First-principles data

amorphous Si$_3$N$_4$ surface terminated with 4.3 NH$_2$ and 4.3 NH per nm², etch step (*N)2(*NH)Si(NH2) + HF(g) + NH3(g) → (*N)2SiF(NH2)···*NH2 + NH3(g) (HF adding across the Si-N back bond (to *NH), with NH3 as the proton's relay), at the Si that starts bonded to N at 1.71, N at 1.71, N at 1.81 and N at 1.85 Å, 1.16 nm² cell by HSE06-D3(BJ)//r²SCAN+rVV10 (remark: not checked against measurements; a proton is already shared or passed in the adsorbed state; one patch of a glass that a learned potential made; one site of one small amorphous model; the surface is metastable, as it has a lower form) => energy change on co-adsorbing the two unreacted molecules (negative means bound) -1.52 eV